Formula; Space group; Method; Atomic volume [Å^3/atom]
ZnAl2SnO6; R3; r2SCAN+rVV10; 10
orthorhombic Ga6Se; Pmna; r2SCAN meta-GGA; 25
monoclinic ordered Hf0.5Zr0.5PtGe0.5Si0.5; P2_1/m; r2SCAN+D4; 16
La3PdAlS7; P63; r2SCAN meta-GGA; 23